DFT results

formula; symmetry; system; method; remark; result
La2IrAgZn; P-1; neutral Zn-on-La antisite (3-fold site), 30-atom cell; r2SCAN meta-GGA; -; "avg. 1NN radial relaxation around the defect (+ outward, − inward) -0.085 Å; greatest distance moved by any host atom 0.425 Å"
tetragonal Ag3Pd12V; P4/mmm; neutral palladium vacancy (site 2 of 5), supercell size: 32 atoms; r2SCAN meta-GGA; -; "avg. 1NN radial relaxation around the defect (+ outward, − inward) -0.019 Å; greatest distance moved by any host atom 0.029 Å"
trigonal Al3Ir2RhZr3; P31m; neutral aluminum vacancy, supercell size: 27 atoms; r2SCAN meta-GGA; -; "avg. 1NN radial relaxation around the defect (+ outward, − inward) 0.008 Å; greatest distance moved by any host atom 0.208 Å"
orthorhombic FrRbSb3; Fmmm; neutral antisite rubidium on the francium sublattice, supercell size: 30 atoms; HSE06 hybrid DFT; doubtful: the result may have an error that comes from the set-up or the analysis; avg. 1NN radial relaxation around the defect (+ outward, − inward) -0.023 Å
monoclinic NiO4Rb4; C2/m; neutral rubidium vacancy (4-fold site), supercell size: 36 atoms; DFT (PBEsol); -; "avg. 1NN radial relaxation around the defect (+ outward, − inward) 0.127 Å; greatest distance moved by any host atom 0.507 Å"
orthorhombic Mo5W7; Cmmm; neutral tungsten vacancy (site 3 of 3), supercell size: 24 atoms; r2SCAN meta-GGA; -; "avg. 1NN radial relaxation around the defect (+ outward, − inward) -0.018 Å; greatest distance moved by any host atom 0.038 Å"
tetragonal As2CaCo2; I4/mmm; neutral cobalt vacancy, supercell size: 25 atoms; r2SCAN meta-GGA; -; "avg. 1NN radial relaxation around the defect (+ outward, − inward) -0.081 Å; greatest distance moved by any host atom 0.085 Å"
monoclinic Al8Hf3W; Cm; neutral antisite hafnium on the aluminum sublattice (site 1 of 4), supercell size: 36 atoms; r2SCAN meta-GGA; -; "avg. 1NN radial relaxation around the defect (+ outward, − inward) 0.052 Å; greatest distance moved by any host atom 0.071 Å"
monoclinic Cu8Pt3; C2/m; neutral antisite copper on the platinum sublattice (next to 11 Cu and 1 Pt), supercell size: 33 atoms; r2SCAN meta-GGA; -; "avg. 1NN radial relaxation around the defect (+ outward, − inward) -0.038 Å; greatest distance moved by any host atom 0.065 Å"
Hf2TaSnS8; P3m1; neutral S vacancy (site 7 of 8), 48-atom cell; r2SCAN+D3(BJ); -; "avg. 1NN radial relaxation around the defect (+ outward, − inward) 0.001 Å; greatest distance moved by any host atom 0.039 Å"
CoTeBr; Pmmn; neutral Br vacancy, 24-atom cell; rVV10; -; "avg. 1NN radial relaxation around the defect (+ outward, − inward) 0.124 Å; greatest distance moved by any host atom 0.132 Å"
orthorhombic GaInPSb; I212121; neutral antisite phosphorus on the gallium sublattice, supercell size: 32 atoms; r2SCAN meta-GGA; -; "avg. 1NN radial relaxation around the defect (+ outward, − inward) 0.000 Å; greatest distance moved by any host atom 0.073 Å"
hexagonal CCoN2; P63/mmc; neutral antisite carbon on the nitrogen sublattice, supercell size: 32 atoms; r2SCAN meta-GGA; -; "avg. 1NN radial relaxation around the defect (+ outward, − inward) 0.046 Å; greatest distance moved by any host atom 0.057 Å"
trigonal CCrMoN; P-3m1; neutral molybdenum vacancy (next to 6 C), supercell size: 32 atoms; r2SCAN meta-GGA; -; "avg. 1NN radial relaxation around the defect (+ outward, − inward) -0.010 Å; greatest distance moved by any host atom 0.015 Å"
rhombohedral As2Cs4Ni; R-3m; neutral cesium vacancy (4-fold site), supercell size: 28 atoms; r2SCAN meta-GGA; -; "avg. 1NN radial relaxation around the defect (+ outward, − inward) 0.194 Å; greatest distance moved by any host atom 0.273 Å"
rhombohedral Al6As5GaP2; R3m; neutral arsenic vacancy (site 1 of 5), supercell size: 42 atoms; r2SCAN meta-GGA; -; "avg. 1NN radial relaxation around the defect (+ outward, − inward) -0.235 Å; greatest distance moved by any host atom 0.629 Å"
orthorhombic GaN8Sc6Y; Pmm2; neutral scandium vacancy (site 3 of 6), supercell size: 32 atoms; r2SCAN meta-GGA; -; "avg. 1NN radial relaxation around the defect (+ outward, − inward) 0.188 Å; greatest distance moved by any host atom 0.484 Å"
monoclinic H3KO2; P21/c; neutral hydrogen vacancy (site 1 of 3), supercell size: 24 atoms; HSE06 hybrid DFT; -; "avg. 1NN radial relaxation around the defect (+ outward, − inward) -0.166 Å; greatest distance moved by any host atom 0.337 Å"
orthorhombic AsGa2InN2; Imm2; neutral arsenic vacancy, supercell size: 30 atoms; r2SCAN meta-GGA; -; "avg. 1NN radial relaxation around the defect (+ outward, − inward) -0.298 Å; greatest distance moved by any host atom 0.500 Å"
W3VS4Se4; Cm; neutral S-on-Se antisite (site 4 of 4), 24-atom cell; r2SCAN+D3(BJ); -; "avg. 1NN radial relaxation around the defect (+ outward, − inward) -0.026 Å; greatest distance moved by any host atom 0.034 Å"
hexagonal BiTi6Zn; P-6m2; neutral titanium vacancy (site 1 of 2), supercell size: 24 atoms; r2SCAN meta-GGA; -; "avg. 1NN radial relaxation around the defect (+ outward, − inward) -0.005 Å; greatest distance moved by any host atom 0.147 Å"
monoclinic Al7As5GaP3; Pm; neutral aluminum vacancy (site 7 of 7), supercell size: 32 atoms; DFT (PBEsol); -; "avg. 1NN radial relaxation around the defect (+ outward, − inward) -0.207 Å; greatest distance moved by any host atom 0.299 Å"
CrGeO4; I41md; neutral O vacancy (next to 2 Cr and 1 Ge), 36-atom cell; r2SCAN meta-GGA; -; "avg. 1NN radial relaxation around the defect (+ outward, − inward) 0.213 Å; greatest distance moved by any host atom 0.272 Å"
rhombohedral O6PbSc2Zr; R3; neutral zirconium vacancy, supercell size: 70 atoms; HSE06 hybrid DFT; -; "avg. 1NN radial relaxation around the defect (+ outward, − inward) 0.373 Å; greatest distance moved by any host atom 0.564 Å"
orthorhombic As3CdCsMg3; Pmm2; neutral antisite magnesium on the cadmium sublattice, supercell size: 32 atoms; r2SCAN meta-GGA; -; "avg. 1NN radial relaxation around the defect (+ outward, − inward) -0.018 Å; greatest distance moved by any host atom 0.101 Å"
monoclinic Hf2O8TiW; C2; neutral hafnium vacancy, supercell size: 36 atoms; r2SCAN meta-GGA; -; "avg. 1NN radial relaxation around the defect (+ outward, − inward) 0.168 Å; greatest distance moved by any host atom 0.427 Å"
triclinic As6GaIn6N; P1; neutral antisite arsenic on the indium sublattice (site 3 of 6), supercell size: 42 atoms; DFT (PBEsol); -; "avg. 1NN radial relaxation around the defect (+ outward, − inward) -0.036 Å; greatest distance moved by any host atom 0.069 Å"
orthorhombic Al8CuTi3; Imm2; neutral aluminum vacancy (site 7 of 8), supercell size: 24 atoms; r2SCAN meta-GGA; -; "avg. 1NN radial relaxation around the defect (+ outward, − inward) -0.006 Å; greatest distance moved by any host atom 0.109 Å"
HfZr6In; P4/mmm; neutral Zr vacancy (next to 4 In and 8 Zr), 32-atom cell; r2SCAN meta-GGA; -; "avg. 1NN radial relaxation around the defect (+ outward, − inward) -0.015 Å; greatest distance moved by any host atom 0.028 Å"
trigonal Al3Ni2Ru; P-3m1; neutral antisite aluminum on the ruthenium sublattice, supercell size: 36 atoms; r2SCAN meta-GGA; -; "avg. 1NN radial relaxation around the defect (+ outward, − inward) 0.086 Å; greatest distance moved by any host atom 0.097 Å"
orthorhombic AgFrS; Cmcm; neutral francium vacancy, supercell size: 24 atoms; DFT (PBEsol); -; "avg. 1NN radial relaxation around the defect (+ outward, − inward) -0.054 Å; greatest distance moved by any host atom 0.517 Å"
trigonal CInTiV; P-3m1; neutral vanadium vacancy, supercell size: 32 atoms; r2SCAN meta-GGA; -; "avg. 1NN radial relaxation around the defect (+ outward, − inward) 0.049 Å; greatest distance moved by any host atom 0.107 Å"